Calculated properties

fragmentation of surface-bound Ru(CO)5 into surface-bound Ru(CO)4 and CO on the (0001) face of ruthenium initially covered by 3.8 CO/nm², 1.59 nm² cell / rev-vdW-DF2 (remark: the saddle is mainly another motion than the bond's breaking) / Ru-O separation at the saddle point for the dissociating bond 2.41 angstrom / rigid-slab imaginary frequency at the first-order saddle point, given as a positive number 56 cm^-1 / net atomic Bader charges summed over the adsorbate in the transition state -1.19 e / zero-point energy contribution to the forward activation barrier -0.02 eV
AlH(CH3)2* ⟶ AlH(CH3)* + CH3* on Al-terminated θ-CuAl2(001) with an hfac areal density of 2.2 per nm², 1.83 nm² cell, hfac: hexafluoroacetylacetonate / harmonic transition-state theory on rev-vdW-DF2 (remark: this method missed its lab check on clean surfaces' barriers; counts from the reactant's rearranged layer; the search may have missed a lower arrangement of the layer) / log10(reaction probability per collision from the gas) at 300 °C, site blocking by the layer ignored 0.0
reaction AlH3(N(CH3)3)* → AlH2(N(CH3)3)* + H* on Al-terminated Al3Ta(110) precovered with 5.7 I per nm², 1.4 nm² cell / harmonic transition-state theory on optB88-vdW//rev-vdW-DF2 (remark: the same calculation in rev-vdW-DF2 missed its lab check on clean surfaces' barriers; the layer rearranges into a higher form than its reference, and a lower one may exist; an adsorbed state may be short-lived; may be too fast, as any rise to the separated fragments isn't counted) / log10 of the forward rate constant in s⁻¹ at 200 °C 9.7 / log10 of the forward rate constant in s⁻¹ at 300 °C 10.3 / log10 of the forward rate constant in s⁻¹ at 400 °C 10.7
In-Ga-Zn oxide (amorphous, 1:2:1 metal atomic ratio), O atom (neighbours Ga at 1.80 Å (which has 4 O), Ga at 1.97 Å (5 O), Zn at 2.03 Å (4 O), Zn at 2.49 Å (5 O); 2.17 Å from the defect) at an O vacancy (charge +2; the missing O was bonded to 2 Ga and 2 Zn; nearest metals Ga at 2.1 Å, Zn at 2.2 Å, Zn at 2.5 Å, Ga at 2.6 Å and Ga at 3.4 Å) / r2SCAN (remark: such values missed their lab check; a learned potential made the glass) / ¹⁷O QCC (C_Q) 4.26 MHz / quadrupolar asymmetry parameter ηQ 0.62
gas-phase ligand exchange between GaF3 and BBr3 to form GaBrF2 and BBr2F / r2SCAN-D4//ωB97X-D3(BJ) (remark: not checked against measurements) / 298 K reaction enthalpy -116.2 kJ/mol
CF4 adsorbed at the bare (110) facet of GaAs, coverage 0.74 per nm², intact / RPBE-D3//r2SCAN+rVV10 (remark: the same calculation in r2SCAN+rVV10 missed its lab check) / ΔE_ads (negative means binding) -0.10 eV
Ga vacancy near the interface of SiO2 on polar Al0.25Ga0.75N, 1.2 Å into the Al0.25Ga0.75N from interface 2, the N face, (000-1), of Al0.25Ga0.75N against SiO2, at a site bonded to 4 N / HSE06 (remark: one site in one model) / net spin magnetic moment in charge state +1 0.00 Bohr magnetons / d(N–N), shortest across the vacancy in the +1 charge state 1.23 angstrom
restructured amorphous Si3N4 with fluorine and NH, one impact of a neutral 15 eV Ar atom, incident along the normal, aimed at a point 0.1 Å from the middle of the widest gap between the top atoms, on a line that passes 0.24 Å from H 1.7 Å below the top and 0.37 Å from N 2.5 Å below the top, slab at 0 K, depths below the host's highest atom, negative above it / r2SCAN molecular dynamics (remark: the total energy wasn't well conserved; one trajectory, not a mean; a learned potential made the glass) / change in potential energy ΔU at t = 278.4 fs 3.87 eV
Si0.5Ge0.5(100)-(2×1), with one F on each dimer atom, etch step (*Si)SiF3 + *Ge-F → *Si-*Ge + SiF4(g), where the two that stay were already bonded before the step (SiF4 leaving, with a neighbour's F; once the site has reacted with 2 F2), at the Si that starts bonded to F at 1.56, F at 1.58, F at 1.60 and Si at 2.33 Å, whose 2.33 Å bond breaks, 1.22 nm² cell / RPBE//r2SCAN+rVV10 (remark: not checked against measurements; may include the relief of strain in an etched pit; one random arrangement of the alloy) / ΔE (adsorbed products, before desorption) -0.42 eV
amorphous In2O3, O atom (bonded to 4 In; 3.62 Å from the defect) at interstitial H (charge -1; as H on metal; nearest metals In at 1.9 Å, In at 2.1 Å, In at 2.9 Å, In at 3.3 Å and In at 3.4 Å) / r2SCAN (remark: not checked against measurements; a learned potential made the glass; usually not the lowest form at this charge; without the cell's charged background, about 0.2 eV higher per unit of positive charge; with the core hole its sign may differ) / O 1s BE shift (initial state only) vs. mean O BE of the defect-free film -0.62 eV / initial-state ΔBE(O 1s) vs. the same atom without the defect 0.06 eV
unsupported 6-cation-layer (100) slab cleaved from ferroelectric o-HfO2 (Pca21), polar axis c, 1×2 cell, bare, doped with 1 Zr for Hf per 51 Å² cell, dopants in the outermost cation layer / r2SCAN+rVV10 (remark: not checked against measurements) / mean effective co-ordination number of zirconium 4.3 / average Zr bond length 2.025 angstrom / mean net atomic charge of Zr from Bader analysis 2.59 e / mean per-bond change in bond vector at large distances from the dopants 0.01 angstrom
GeO2 with an amorphous structure, one H2 molecule, at one cell's bottleneck, in a ring of 8 Ge and 8 O atoms, centred 2.21 Å from the nearest atom of the undisturbed glass, closest contact H to O 2.07 Å, at the transition state / r2SCAN+rVV10 (remark: a learned potential made the glass) / highest harmonic frequency from the guest-only partial Hessian 4400 cm^-1 / harmonic vibrational frequency of the guest's 2nd highest mode with the glass atoms frozen 610 cm^-1 / 3rd largest harmonic wavenumber of the guest species with the host immobilized 530 cm^-1 / 4th highest harmonic frequency of the guest (host atoms fixed) 470 cm^-1 / 5th highest harmonic frequency of the guest (host atoms fixed) 320 cm^-1
excess argon atom in a-Ti35Al15N50, mean over cells, most stable site half filled in equilibrium with ideal Ar gas / r2SCAN (remark: not checked against measurements; a site's energy may be too low, if the glass itself settled; a cell of the glass isn't fully settled; a most stable site has a host atom moved to another place, and a lower one may have been missed; the glass itself settled at a site, which makes this unsure; a learned potential made the glass) / log₁₀ P (gas pressure P in bar) at 25 °C 47.8 / log₁₀ P (gas pressure P in bar) at 100 °C 39.5 / log₁₀ P (gas pressure P in bar) at 400 °C 24.8
gaseous Sc(NH2), name: amidoscandium / binary-encounter-Bethe (BEB) theory on G0W0 levels//ωB97X-D3(BJ) (remark: not checked against measurements) / peak electron-impact TICS 8.51 Å² / electron energy at the ionization cross section maximum 57 eV
cubic cuprous oxide (Pn-3m, cubic), interstitial S (S_i), in the lowest form on its migration path / DD-r2SCAN (remark: a rival form or path lies close; depends on the cell's size; not checked against measurements) / defect relaxation volume for q = 0 19.6 Å3
bare Ge(100)-p(2×2), buckled-dimer reconstruction, reaction Zr(NMe2)4 → Zr(NMe2)3* + NMe2* (dissociative adsorption), 1.28 nm² cell / HSE06-D3(BJ)//r2SCAN+rVV10 (remark: r2SCAN+rVV10 missed its lab check on barriers; crowded by its periodic images; the saddle may be that of another motion) / activation energy from the adsorbed state 0.31 eV / apparent activation energy (TS relative to the separated reactants) -2.79 eV / ΔE‡_rev 0.09 eV